We ran r2SCAN+rVV10 on Y4Ag2ZnGa (R-3m) and found that its electronic density of states near the Fermi level (within about 0.2 eV) is 0.640 states/eV per atom.
When Co3Ge (P63/mmc) is calculated with PBEsol+SOC, the electronic density of states near the Fermi level (within about 0.2 eV) is 1.604 states/eV per atom, the largest local magnetic moment (spin contribution) is 1.108 μ_B and the maximum absolute local orbital moment is 0.052 μ_B.
When Co6BGa2 (P-62m) is calculated with PBEsol, the calculated bandgap energy is 0.0 eV.
When AlInHf4 (Cmmm) is calculated with PET-MAD-S 1.6 (machine-learned potential), the bulk modulus B_0 is 108 GPa.
When Pd3V (P63/mmc) (+0.75% equibiaxial strain in (0001)) is calculated with PBEsol, the cell length a is 5.465 angstrom, the c-axis lattice parameter is 4.392 angstrom, the density is 10.82 g/cm³, the mean nearest-neighbour (NN) spacing is 2.687 angstrom, the d_min(Pd–first shell) is 2.686 angstrom and the d_max from Pd to its first coordination shell is 2.779 angstrom.
We ran LDA on AlGaN2 (Cm) and found that its direction-averaged hole mass m_h (harmonic mean) is 0.617 m_0.
We ran AM05 on RuSr3O6 (R-3) and found that its magnetic moment per atom is 0.2 Bohr magnetons per atom.
When PbGe2SeTe2 (I4/mmm) is calculated with WC, the calculated lowest direct bandgap is 0.412 eV.
We ran r2SCAN on Sn3Pd (Cmce) (+3% equibiaxial strain in (100)) and found that its d_max from Pd to its first coordination shell is 2.935 angstrom and its strain along the (100) plane normal is -2.388 %.
We ran HSE06 on AlCd2CuTe4 (I-42m) and found that its calculated bandgap energy is 1.8 eV.
We ran revPBE0 on HfSSe (P63mc) and found that its calculated bandgap energy is 2.2 eV.
When RuNi2Cu3 (Pm) (+1% biaxial strain in the (010) plane) is calculated with r2SCAN, the calculated bandgap energy is 0.0 eV.
We ran TM on Al4GaP4As (R3m) and found that its calculated bandgap energy is 1.3 eV.
We ran SOGGA on Ni3AuSe (Pm-3m) and found that its electronic density of states near the Fermi level (within about 0.2 eV) is 0.564 states/eV per atom, its elastic tensor component C11 is 327.6 GPa, its elastic tensor component C12 is 37.99 GPa and its elastic tensor component C44 is -13.11 GPa.
We ran optB86b-vdW on Al4RhCoIr (Amm2) (+1% equibiaxial strain in (001)) and found that its electronic density of states near the Fermi level (within about 0.2 eV) is 0.447 states/eV per atom.
When tantalum disulfide (TaS2) (R-3m) is calculated with r2SCAN+rVV10, the electronic density of states near the Fermi level (within about 0.2 eV) is 0.505 states/eV per atom.